InAlBAs3 (Pm, no. 6) was studied in DFT-r2SCAN, where its mean atomic volume equals 21.3 Å^3/atom. Within DFT-PBEsol, W_Mn in τ-MnAl (P4/mmm, no. 123) (1 out of 16) is found to have a N(E) within ~0.4 eV of EF of 0.607 states/eV per atom, a spin polarisation near the Fermi level of -31.73 %, a total spin moment ms of the cell of 34.65 μ_B and a maximum local spin moment of 2.425 μ_B. Within DFT-HSE06, V_Pd^0 in BaIr2PdGa4 (R-3m, no. 166) (32-atom supercell, referenced to the pure elements) (remark: doubtful: it includes the strain energy of another functional's geometry) is found to have an E_form of 1.13 eV. V_Sc^0 (5-fold site) in Sc7As2Te2 (Imm2, no. 44) (33-atom supercell, referenced to the pure elements) was studied in r²SCAN+SOC (remark: doubtful: it includes the strain energy of another functional's geometry), where its E_form equals 1.41 eV.